First-principles data

Q: What does r²SCAN ΔSCF on r²SCAN+rVV10 geometries give for an In atom (bonded to 3 C, and to 2 Si of the surface) of intact adsorbed InMe3 on bare C54-TiSi2(001) (coverage 0.64 per nm²) (remark: not checked against measurements; the thin slab distorts; the surface is metastable, as it has a lower form; at best metastable, as a reacted form is lower)?
A: The core-level In 3d5/2 binding-energy shift (relative to In bonded to 3 C in gaseous InMe3, after adding the adsorbate-free surface's work function) is -2.91 eV, the initial-state part of the In 3d5/2 shift (relative to In bonded to 3 C in gaseous InMe3, after adding the adsorbate-free surface's work function) is -0.18 eV and the final-state (screening) part of the In 3d5/2 shift (relative to In bonded to 3 C in gaseous InMe3, after adding the adsorbate-free surface's work function) is -2.73 eV.

Task: estimate the HSE06 ΔSCF on r²SCAN+rVV10 geometries result for a surface In atom (bonded to 4 O, and to I of the adsorbate; 0.7 Å below the adsorbate-free surface's top heavy atom) beside reacted SiH2I2 (split into SiH2 (on O), I (on Zn) and I (on In)) on a-InGaZnO4 (6.9 OH/nm²) (adsorbed at an areal density of 0.86/nm²) (remark: its lab check passed, but had no case like this; one small patch, and a learned potential made the glass; the surface is metastable, as it has a lower form; other products may be lower).
Answer: core-level In 3d5/2 binding-energy shift (relative to the substrate's own line) 0.76 eV

Q: What does PBEsol ΔSCF on r²SCAN+rVV10 geometries give for an In atom (bonded to 3 C, and to 3 Cu of the surface) of intact adsorbed InMe3 on bare Cu(111) (coverage 1.14 per nm²) (remark: not checked against measurements; at best metastable, as a reacted form is lower)?
A: The core-level In 3d5/2 binding-energy shift (relative to In bonded to 3 C in gaseous InMe3, after adding the adsorbate-free surface's work function) is -2.52 eV.

Q: What does PBEsol ΔSCF on r²SCAN+rVV10 geometries give for an In atom (bonded to 3 C, and to F of the surface) of intact adsorbed InMe3 on amorphous Al2O3 with a surface fluorine density of 7.2 nm⁻² (adsorbed at an areal density of 0.90/nm²) (remark: not checked against measurements; one small patch, and a learned potential made the glass; the surface is metastable, as it has a lower form; at best metastable, as a reacted form is lower; a bond of the surface opens)?
A: The core-level In 3d5/2 binding-energy shift (relative to In bonded to 3 C in gaseous InMe3) is 1.45 eV.

Q: What does PBEsol ΔSCF on r²SCAN+rVV10 geometries give for a surface In atom (bonded to 3 P, and to Cl of the adsorbate; 0.2 Å below the adsorbate-free surface's top heavy atom) beside reacted Cl2 (split into Cl (on In) and Cl (on P)) on bare InP(110) (coverage 0.68 per nm²) (remark: its lab check passed, but had no case like this; other products may be lower)?
A: The core-level In 3d5/2 binding-energy shift (relative to the substrate's own line) is 0.01 eV.

Q: What does RPBE ΔSCF on r²SCAN+rVV10 geometries give for an In atom (bonded to 3 C, and to 3 Ir of the surface) of intact adsorbed InMe3 on Ir(111)-(2×2)-O (θ = 1/4, fcc sites) (adsorbed at an areal density of 0.98/nm²) (remark: not checked against measurements; at best metastable, as a reacted form is lower)?
A: The core-level In 3d5/2 binding-energy shift (relative to In bonded to 3 C in gaseous InMe3, after adding the adsorbate-free surface's work function) is -2.33 eV.

Task: estimate the PBEsol ΔSCF on r²SCAN+rVV10 geometries result for an In atom (in CH5InN; bonded to N and C, and to 3 N of the surface) of the adsorbed product of the step N-InMe2* + NH3 → N-InMe(NH2)* + CH4 (earlier: InMe3 binds at N-H and loses Me as CH4) on β-Si3N4 (0001) facet functionalized with NH2 at 6.0/nm² and NH at 6.0/nm² (adsorbed at an areal density of 0.67/nm²) (remark: not checked against measurements; the product may have lower forms).
Answer: core-level In 3d5/2 binding-energy shift (relative to In bonded to 3 C in gaseous InMe3) -2.55 eV

Task: estimate the PBEsol ΔSCF on r²SCAN+rVV10 geometries result for an In atom (bonded to 3 Cl, and to Ni of the surface) of intact adsorbed InCl3 on bare NiAl (110) substrate (adsorbed at an areal density of 1.08/nm²) (remark: not checked against measurements).
Answer: core-level In 3d5/2 binding-energy shift (relative to In bonded to 3 Cl in gaseous InCl3, after adding the adsorbate-free surface's work function) -3.98 eV

Task: estimate the r²SCAN ΔSCF on r²SCAN+rVV10 geometries result for a surface In atom (bonded to 4 F and 2 O; 1.3 Å below the surface's top heavy atom) of fluorinated (111) face of bixbyite-structured In2O3 carrying 10.1 fluorine atoms per square nanometer (remark: its lab check passed, but had no case like this; one of several forms of this termination).
Answer: core-level In 3d5/2 binding-energy shift (relative to the substrate's own line) 1.15 eV, initial-state part of the In 3d5/2 shift (relative to the substrate's own line) 0.68 eV and final-state (screening) part of the In 3d5/2 shift (relative to the substrate's own line) 0.47 eV

Q: What does HSE06 ΔSCF on r²SCAN+rVV10 geometries give for an In atom (in Cl3HHfInO2; bonded to 2 O, and to 2 O of the surface) of the adsorbed product of the step In-O-H* + HfCl4 → In-O-HfCl3* + HCl (earlier: InMe3 binds at O-H and loses Me as CH4, then H2O replaces the grafted group's Me with OH, releasing CH4 (twice)) on (101) surface of α-cristobalite SiO2 with a single-silanol density of 4.9 nm⁻² (adsorbed at an areal density of 0.61/nm²) (remark: not checked against measurements; the product may have lower forms)?
A: The core-level In 3d5/2 binding-energy shift (relative to In bonded to 3 C in gaseous InMe3) is 1.04 eV.

Task: estimate the HSE06 ΔSCF on r²SCAN+rVV10 geometries result for a surface In atom (bonded to 3 As; 0.7 Å below the surface's top heavy atom; one of 3 alike) of bare In0.5Ga0.5As (110) substrate (remark: its lab check passed, but had no case like this; the alloy is an ordered stand-in).
Answer: core-level In 3d5/2 binding-energy shift (relative to the substrate's own line) 0.37 eV

Task: estimate the RPBE ΔSCF on r²SCAN+rVV10 geometries result for an In atom (bonded to 6 N) of gaseous tris(N,N'-diisopropylformamidinato)indium (In(iPr-fmd)3) (isolated gas-phase molecule) (remark: its lab check passed, but lacked some of these elements).
Answer: core-level In 3d5/2 binding-energy shift (relative to In bonded to 3 C in gaseous InMe3) -1.32 eV

Task: estimate the RPBE ΔSCF on r²SCAN+rVV10 geometries result for an In atom (in CH3In; bonded to C, and to 4 W of the surface) of reacted InMe3 (split into CH3In (on W) and 2 × CH3 (on W)) on adsorbate-free W (110) facet (adsorbed at an areal density of 0.88/nm²) (remark: not checked against measurements; other products may be lower).
Answer: core-level In 3d5/2 binding-energy shift (relative to In bonded to 3 C in gaseous InMe3, after adding the adsorbate-free surface's work function) -2.20 eV

Q: What does r²SCAN ΔSCF on r²SCAN+rVV10 geometries give for an In atom (bonded to 3 Cl, and to Co and Si of the surface) of intact adsorbed InCl3 on clean CoSi2(111) surface with Si–Co–Si trilayer termination (adsorbed at an areal density of 0.91/nm²) (remark: not checked against measurements; at best metastable, as a reacted form is lower)?
A: The core-level In 3d5/2 binding-energy shift (relative to In bonded to 3 Cl in gaseous InCl3, after adding the adsorbate-free surface's work function) is -3.30 eV, the initial-state part of the In 3d5/2 shift (relative to In bonded to 3 Cl in gaseous InCl3, after adding the adsorbate-free surface's work function) is -0.51 eV and the final-state (screening) part of the In 3d5/2 shift (relative to In bonded to 3 Cl in gaseous InCl3, after adding the adsorbate-free surface's work function) is -2.79 eV.

Task: estimate the PBEsol ΔSCF on r²SCAN+rVV10 geometries result for an In atom (in CH3In; bonded to C, and to 3 Rh of the surface) of reacted InMe3 (split into CH3In (on Rh) and 2 × CH3 (on Rh)) on bare Rh(111) (coverage 1.01 per nm²) (remark: not checked against measurements; other products may be lower).
Answer: core-level In 3d5/2 binding-energy shift (relative to In bonded to 3 C in gaseous InMe3, after adding the adsorbate-free surface's work function) -1.49 eV

Q: What does PBEsol ΔSCF on r²SCAN+rVV10 geometries give for an In atom (bonded to Ni of the surface) of reacted InCl3 (split into In (on Ni) and 3 × Cl (on Si)) on NiSi(010) (clean surface, Pnma indexing, b = shortest axis) (adsorbed at an areal density of 0.89/nm²) (remark: not checked against measurements; the thin slab distorts; the surface is metastable, as it has a lower form; other products may be lower)?
A: The core-level In 3d5/2 binding-energy shift (relative to In bonded to 3 Cl in gaseous InCl3, after adding the adsorbate-free surface's work function) is -4.10 eV.

Q: What does PBEsol ΔSCF on r²SCAN+rVV10 geometries give for an In atom (in CH3In; bonded to C, and to 2 Si of the surface) of reacted InMe3 (split into CH3In (on Si) and 2 × CH3 (on Si)) on bare Si(100) slab with p(2×2) dimer buckling (adsorbed at an areal density of 0.85/nm²) (remark: not checked against measurements; other products may be lower)?
A: The core-level In 3d5/2 binding-energy shift (relative to In bonded to 3 C in gaseous InMe3) is -1.18 eV.

Q: What does r²SCAN ΔSCF on r²SCAN+rVV10 geometries give for an In atom (in CH3In; bonded to C, and to Ta of the surface) of reacted InMe3 (split into CH3In (on Ta) and 2 × CH3 (on Ta)) on adsorbate-free cubic-phase TaN(100) with structural distortion (adsorbed at an areal density of 0.65/nm²) (remark: not checked against measurements; the thin slab distorts; the surface is metastable, as it has a lower form; the slab is probably too thin, so it may be 0.4 eV off; other products may be lower)?
A: The core-level In 3d5/2 binding-energy shift (relative to In bonded to 3 C in gaseous InMe3, after adding the adsorbate-free surface's work function) is -2.08 eV, the initial-state part of the In 3d5/2 shift (relative to In bonded to 3 C in gaseous InMe3, after adding the adsorbate-free surface's work function) is 0.77 eV and the final-state (screening) part of the In 3d5/2 shift (relative to In bonded to 3 C in gaseous InMe3, after adding the adsorbate-free surface's work function) is -2.85 eV.

Q: What does PBEsol ΔSCF on r²SCAN+rVV10 geometries give for an In atom (bonded to 2 C and Cl) of gaseous chlorodimethylindium (InMe2Cl) (isolated gas-phase molecule) (remark: its lab check passed, but lacked some of these elements)?
A: The core-level In 3d5/2 binding-energy shift (relative to In bonded to 3 C in gaseous InMe3) is 0.94 eV.

Task: estimate the RPBE ΔSCF on r²SCAN+rVV10 geometries result for an In atom (in CH3In; bonded to C, and to 3 Ru of the surface) of reacted InMe3 (split into CH3In (on Ru) and 2 × CH3 (on Ru)) on adsorbate-free Ru (0001) facet (adsorbed at an areal density of 0.99/nm²) (remark: not checked against measurements; other products may be lower).
Answer: core-level In 3d5/2 binding-energy shift (relative to In bonded to 3 C in gaseous InMe3, after adding the adsorbate-free surface's work function) -1.80 eV

Q: What does HSE06 ΔSCF on r²SCAN+rVV10 geometries give for an In atom (in CH3In; bonded to C, and to 2 N of the surface) of reacted InMe3 (split into CH3In (on N) and 2 × CH3 (on Al)) on bare AlN (10-10) substrate (adsorbed at an areal density of 1.08/nm²) (remark: not checked against measurements; other products may be lower)?
A: The core-level In 3d5/2 binding-energy shift (relative to In bonded to 3 C in gaseous InMe3) is -0.22 eV.

Q: What does r²SCAN ΔSCF on r²SCAN+rVV10 geometries give for an In atom (bonded to 3 C, and to 3 Mo of the surface) of intact adsorbed InMe3 on adsorbate-free Mo (110) facet (adsorbed at an areal density of 0.89/nm²) (remark: not checked against measurements; partly dissociated, with a bond stretched by over 18%; at best metastable, as a reacted form is lower)?
A: The core-level In 3d5/2 binding-energy shift (relative to In bonded to 3 C in gaseous InMe3, after adding the adsorbate-free surface's work function) is -2.35 eV, the initial-state part of the In 3d5/2 shift (relative to In bonded to 3 C in gaseous InMe3, after adding the adsorbate-free surface's work function) is 0.53 eV and the final-state (screening) part of the In 3d5/2 shift (relative to In bonded to 3 C in gaseous InMe3, after adding the adsorbate-free surface's work function) is -2.88 eV.

Q: What does r²SCAN ΔSCF on r²SCAN+rVV10 geometries give for an In atom (bonded to N and 2 C) of gaseous (bis(trimethylsilyl)amido)diethylindium (InEt2(hmds)) (isolated gas-phase molecule) (remark: its lab check passed, but lacked some of these elements)?
A: The core-level In 3d5/2 binding-energy shift (relative to In bonded to 3 C in gaseous InMe3) is -0.23 eV, the initial-state part of the In 3d5/2 shift (relative to In bonded to 3 C in gaseous InMe3) is 0.19 eV and the final-state (screening) part of the In 3d5/2 shift (relative to In bonded to 3 C in gaseous InMe3) is -0.42 eV.